Relaxed structures from a DFT study of COOH adsorbed on Si-terminated HfSi(210) (axes b < c < a)

They can include metastable forms and reference structures, such as a clean host or a free molecule. Learned potentials proposed many of the starting structures, and made any amorphous part.

A slab (CHHf24O2Si24), relaxed in rev-vdW-DF2 with the first 20 atoms held:
52
Lattice="11.48 0 0 -4.7718 9.3161 0 0 0 22.5" pbc="T T F"
Si 0.788 1.233 6
Si 4.815 4.577 6
Si -1.598 5.891 6
Si 2.429 9.235 6
Hf 9.566 1.217 6.156
Hf 3.223 2.393 6.156
Hf 7.18 5.875 6.156
Hf 0.837 7.051 6.156
Hf 6.514 2.595 6.669
Hf 0.172 3.771 6.669
Hf 4.129 7.253 6.669
Hf -2.214 8.428 6.669
Si 4.923 0.411 6.825
Si 8.95 3.754 6.825
Si 2.537 5.069 6.825
Si 6.564 8.412 6.825
Si 2.329 3.303 8.543
Si 7.395 4.618 8.543
Si -0.057 7.961 8.543
Si 5.009 9.276 8.543
Hf 4.691 4.629 8.737
Hf 0.735 1.118 8.756
Hf -1.656 5.769 8.77
Hf 2.302 9.267 8.761
Hf 4.029 1.333 9.219
Hf 1.647 5.995 9.242
Hf 6.787 7.141 9.243
Si 6.459 2.528 9.348
Hf 9.185 2.483 9.25
Si 0.071 3.765 9.348
Si -2.314 8.42 9.343
Si 4.074 7.183 9.409
Hf 2.22 3.342 11.172
Si 4.905 3.26 11.178
Hf -0.145 8.005 11.179
Hf 4.963 9.219 11.183
Hf 7.332 4.536 11.285
Si -0.156 2.087 11.354
Si -2.529 6.758 11.377
Si 2.569 7.977 11.378
Hf 1.608 0.121 11.61
Hf 6.738 1.246 11.627
Hf -0.802 4.751 11.624
Hf 4.373 5.856 11.837
Si 6.685 7.336 11.964
Si 4.002 1.208 12.06
Si 9.036 2.546 12.066
Si 1.588 5.861 12.059
C 6.359 4.698 13.425
O 5.162 5.123 13.661
H 7.871 4.007 14.291
O 6.992 4.358 14.558

A slab (CHHf24O2Si24), relaxed in rev-vdW-DF2 with the first 20 atoms held:
52
Lattice="11.48 0 0 -4.7718 9.3161 0 0 0 22.5" pbc="T T F"
Si 0.788 1.233 6
Si 4.815 4.577 6
Si -1.598 5.891 6
Si 2.429 9.235 6
Hf 9.566 1.217 6.156
Hf 3.223 2.393 6.156
Hf 7.18 5.875 6.156
Hf 0.837 7.051 6.156
Hf 6.514 2.595 6.669
Hf 0.172 3.771 6.669
Hf 4.129 7.253 6.669
Hf -2.214 8.428 6.669
Si 4.923 0.411 6.825
Si 8.95 3.754 6.825
Si 2.537 5.069 6.825
Si 6.564 8.412 6.825
Si 2.329 3.303 8.543
Si 7.395 4.618 8.543
Si -0.057 7.961 8.543
Si 5.009 9.276 8.543
Hf 2.31 9.299 8.721
Hf 0.735 1.112 8.762
Hf 4.689 4.602 8.769
Hf -1.647 5.774 8.755
Hf 4.035 1.349 9.248
Hf 9.174 2.486 9.246
Hf 1.638 5.979 9.2
Hf 6.807 7.132 9.23
Si 0.07 3.757 9.343
Si -2.315 8.429 9.343
Si 6.467 2.526 9.436
Si 4.089 7.168 9.374
Si 2.472 7.932 11.054
Hf 2.245 3.37 11.18
Hf 7.366 4.565 11.192
Hf -0.183 8.02 11.17
Hf 4.967 9.19 11.241
Si -2.53 6.751 11.342
Si -0.145 2.099 11.364
Si 4.963 3.364 11.406
Hf 1.601 0.108 11.621
Hf -0.799 4.768 11.604
Hf 4.316 5.993 11.783
Hf 6.788 1.159 11.868
Si 9.059 2.627 12.01
Si 1.568 5.896 12.037
Si 6.698 7.213 12.027
Si 3.988 1.232 12.074
C 3.769 8.762 13.154
O 7.553 0.109 13.646
O 3.93 7.485 13.774
H 3.141 7.32 14.344

A slab (CHHf24O2Si24), relaxed in rev-vdW-DF2 with the first 20 atoms held:
52
Lattice="11.48 0 0 -4.7718 9.3161 0 0 0 22.5" pbc="T T F"
Si 0.788 1.233 6
Si 4.815 4.577 6
Si -1.598 5.891 6
Si 2.429 9.235 6
Hf 9.566 1.217 6.156
Hf 3.223 2.393 6.156
Hf 7.18 5.875 6.156
Hf 0.837 7.051 6.156
Hf 6.514 2.595 6.669
Hf 0.172 3.771 6.669
Hf 4.129 7.253 6.669
Hf -2.214 8.428 6.669
Si 4.923 0.411 6.825
Si 8.95 3.754 6.825
Si 2.537 5.069 6.825
Si 6.564 8.412 6.825
Si 2.329 3.303 8.543
Si 7.395 4.618 8.543
Si -0.057 7.961 8.543
Si 5.009 9.276 8.543
Hf -1.642 5.762 8.741
Hf 2.296 9.276 8.748
Hf 0.743 1.102 8.761
Hf 4.687 4.621 8.758
Hf 4.027 1.339 9.247
Hf 9.177 2.483 9.24
Hf 1.632 5.997 9.246
Si 6.448 2.528 9.35
Hf 6.792 7.148 9.252
Si -2.297 8.413 9.347
Si 0.077 3.758 9.375
Si 4.058 7.186 9.354
Hf 2.256 3.31 11.172
Hf 7.386 4.521 11.184
Hf -0.144 7.999 11.245
Hf 5.001 9.193 11.185
Si -0.141 2.075 11.349
Si -2.546 6.74 11.28
Si 2.595 7.999 11.319
Si 4.961 3.328 11.353
Hf 1.609 0.099 11.614
Hf 6.749 1.25 11.61
Hf 4.445 5.921 11.613
Hf -0.81 4.728 11.752
Si 3.992 1.22 12.062
Si 9.029 2.525 12.059
Si 1.79 5.79 12.092
Si 6.69 7.226 12.075
C 0.349 6.294 13.214
O 0.097 7.62 13.606
O -0.429 5.376 13.729
H -0.765 7.632 14.082

A slab (CHHf24O2Si24), relaxed in rev-vdW-DF2 with the first 20 atoms held:
52
Lattice="11.48 0 0 -4.7718 9.3161 0 0 0 22.5" pbc="T T F"
Si 0.788 1.233 6
Si 4.815 4.577 6
Si -1.598 5.891 6
Si 2.429 9.235 6
Hf 9.566 1.217 6.156
Hf 3.223 2.393 6.156
Hf 7.18 5.875 6.156
Hf 0.837 7.051 6.156
Hf 6.514 2.595 6.669
Hf 0.172 3.771 6.669
Hf 4.129 7.253 6.669
Hf -2.214 8.428 6.669
Si 4.923 0.411 6.825
Si 8.95 3.754 6.825
Si 2.537 5.069 6.825
Si 6.564 8.412 6.825
Si 2.329 3.303 8.543
Si 7.395 4.618 8.543
Si -0.057 7.961 8.543
Si 5.009 9.276 8.543
Hf 2.304 9.286 8.736
Hf 0.731 1.109 8.768
Hf 4.687 4.61 8.76
Hf -1.65 5.774 8.756
Hf 4.032 1.337 9.242
Hf 9.173 2.483 9.242
Hf 1.645 5.992 9.222
Hf 6.8 7.14 9.248
Si 0.073 3.761 9.342
Si 4.074 7.188 9.349
Si -2.314 8.422 9.35
Si 6.459 2.525 9.405
Hf 2.242 3.349 11.179
Hf 7.348 4.561 11.181
Si 2.522 7.922 11.184
Hf -0.167 7.998 11.171
Hf 4.95 9.194 11.303
Si -0.14 2.099 11.367
Si 4.954 3.32 11.378
Si -2.544 6.744 11.353
Hf 1.584 0.091 11.627
Hf -0.778 4.779 11.61
Hf 4.356 5.908 11.628
Hf 6.751 1.2 11.821
Si 9.071 2.672 11.961
Si 3.974 1.202 12.06
Si 1.616 5.865 12.061
Si 6.654 7.203 12.068
C 8.778 0.124 13.443
O 7.536 0.451 13.654
O 4.718 9.304 14.568
H 8.899 0.199 15.331

A slab (CHHf24O2Si24), relaxed in rev-vdW-DF2 with the first 20 atoms held:
52
Lattice="11.48 0 0 -4.7718 9.3161 0 0 0 22.5" pbc="T T F"
Si 0.788 1.233 6
Si 4.815 4.577 6
Si -1.598 5.891 6
Si 2.429 9.235 6
Hf 9.566 1.217 6.156
Hf 3.223 2.393 6.156
Hf 7.18 5.875 6.156
Hf 0.837 7.051 6.156
Hf 6.514 2.595 6.669
Hf 0.172 3.771 6.669
Hf 4.129 7.253 6.669
Hf -2.214 8.428 6.669
Si 4.923 0.411 6.825
Si 8.95 3.754 6.825
Si 2.537 5.069 6.825
Si 6.564 8.412 6.825
Si 2.329 3.303 8.543
Si 7.395 4.618 8.543
Si -0.057 7.961 8.543
Si 5.009 9.276 8.543
Hf 4.693 4.628 8.737
Hf 0.736 1.114 8.754
Hf -1.658 5.772 8.774
Hf 2.299 9.268 8.756
Hf 4.035 1.339 9.229
Hf 9.185 2.482 9.242
Hf 1.64 5.994 9.241
Si 6.46 2.532 9.347
Si 0.071 3.767 9.345
Hf 6.789 7.144 9.255
Si -2.311 8.425 9.344
Si 4.074 7.183 9.39
Hf 2.229 3.35 11.177
Si 4.916 3.29 11.218
Hf -0.152 8 11.181
Hf 4.955 9.229 11.17
Hf 7.368 4.508 11.326
Si -0.145 2.091 11.352
Si -2.545 6.751 11.396
Si 2.559 7.983 11.359
Hf 1.61 0.12 11.614
Hf 6.741 1.245 11.613
Hf -0.794 4.752 11.623
Hf 4.373 5.893 11.765
Si 6.653 7.363 11.99
Si 4.009 1.2 12.053
Si 9.061 2.526 12.059
Si 1.598 5.863 12.064
O 6.755 4.555 13.473
C 5.641 5.161 13.586
O 5.241 5.409 14.845
H 5.944 5.09 15.459
